DFT results

formula & symmetry & system & theory & remark & result \\
\hline
low-density amorphous InGaZnO$_{4}$ (mass density 4.75 g/cm³) containing an H_i defect & - & q = -1, hydroxyl, d(O–Ga) = 2.07 Å, d(O–Zn) = 2.15 Å, d(O–In) = 2.46 Å, d(H···O) = 2.47 Å to the next O & r2SCAN & a learned potential made the glass; this method's wavenumbers just missed their lab check & harmonic O-H stretch wavenumber 3693 cm-1; O-H bond length 0.970 Å; Bader charge of H 0.57 e \\
cubic copper (Cu) & Fm$\bar{3}$m & Sc_Cu at the ESF on the (111) plane & RPBE on r2SCAN geometries & not checked against measurements & segregation energy (on the site nearest the fault plane, negative if bound) -0.041 eV \\